Calculated properties

1. 3C-silicon carbide in F-43m, C-on-Si antisite defect neighboring a C-on-Si antisite defect, most stable geometry for each charge state: DD-r2SCAN (remark: the pair may not be bound; not checked against measurements) lowest principal value of the force dipole tensor at defect charge q = 0 (positive when it dilates the crystal) -28.9 eV, second-largest principal component of the elastic dipole tensor for charge state 0 (positive if the defect expands the lattice) -28.5 eV, largest principal value of the elastic dipole tensor in charge state 0 (positive for lattice expansion) -27.1 eV
2. rutile SnO2 in P42/mnm, Al on Sn's site next to Al on Sn's site, in its lowest form at each charge: HSEsol (remark: the supercell may bias an open shell's anisotropy; not checked against measurements) algebraically smallest eigenvalue of Pij, the elastic dipole tensor, in the -1 charge state with EF at the valence-band edge (positive if the crystal expands) -27.1 eV, intermediate principal value of the force dipole tensor (elastic dipole, positive for dilation of the crystal) in the -1 charge state, EF at the valence band top -22.0 eV, highest elastic dipole principal value for the defect with charge -1, Fermi level at the top of the valence band (expansion positive) -12.6 eV
3. α-quartz SiO2 in P3221, C on O's site next to interstitial Li, in its lowest form at each charge: DD-r2SCAN (remark: the supercell may bias an open shell's anisotropy; not checked against measurements) lowest principal value of the force dipole tensor at defect charge q = 0 (positive when it dilates the crystal) -2.1 eV, second-largest principal component of the elastic dipole tensor for charge state 0 (positive if the defect expands the lattice) 4.4 eV, largest principal value of the elastic dipole tensor in charge state 0 (positive for lattice expansion) 5.6 eV
4. HfZrO4 in Pc, Mg on Hf's site next to Ta on Hf's site, an ordered alloy, in its lowest form at each charge: DD-r2SCAN (remark: not checked against measurements) algebraically smallest eigenvalue of Pij, the elastic dipole tensor, in the -1 charge state with EF at the valence-band edge (positive if the crystal expands) -5.8 eV, intermediate principal value of the force dipole tensor (elastic dipole, positive for dilation of the crystal) in the -1 charge state, EF at the valence band top -1.4 eV, highest elastic dipole principal value for the defect with charge -1, Fermi level at the top of the valence band (expansion positive) -0.5 eV
5. monoclinic ZrO2 in P21/c, Sr on Zr's site next to Ti on Zr's site, in its lowest form at each charge: HSE (remark: not checked against measurements) algebraically smallest eigenvalue of Pij, the elastic dipole tensor, in the -2 charge state with EF at the valence-band edge (positive if the crystal expands) 5.7 eV, intermediate principal value of the force dipole tensor (elastic dipole, positive for dilation of the crystal) in the -2 charge state, EF at the valence band top 8.7 eV, highest elastic dipole principal value for the defect with charge -2, Fermi level at the top of the valence band (expansion positive) 23.8 eV
6. cubic zinc selenide, Se self-interstitial, most stable geometry for each charge state: DD-r2SCAN (remark: not checked against measurements) lowest principal value of the force dipole tensor at defect charge q = 0 (positive when it dilates the crystal) 9.0 eV, second-largest principal component of the elastic dipole tensor for charge state 0 (positive if the defect expands the lattice) 12.4 eV, largest principal value of the elastic dipole tensor in charge state 0 (positive for lattice expansion) 15.1 eV
7. hafnon (hafnium silicate), Si-on-Hf antisite defect neighboring Ti replacing Hf, most stable geometry for each charge state: r²SCAN (remark: the supercell may bias an open shell's anisotropy; not checked against measurements) algebraically smallest eigenvalue of Pij, the elastic dipole tensor, in the -1 charge state with EF at the valence-band edge (positive if the crystal expands) -23.7 eV, intermediate principal value of the force dipole tensor (elastic dipole, positive for dilation of the crystal) in the -1 charge state, EF at the valence band top -16.8 eV, highest elastic dipole principal value for the defect with charge -1, Fermi level at the top of the valence band (expansion positive) 4.7 eV
8. alpha-alumina, Pb replacing Al, most stable geometry for each charge state: HSE (remark: the supercell may bias an open shell's anisotropy; not checked against measurements) lowest principal value of the force dipole tensor at defect charge q = 0 (positive when it dilates the crystal) 18.3 eV, second-largest principal component of the elastic dipole tensor for charge state 0 (positive if the defect expands the lattice) 28.3 eV, largest principal value of the elastic dipole tensor in charge state 0 (positive for lattice expansion) 28.3 eV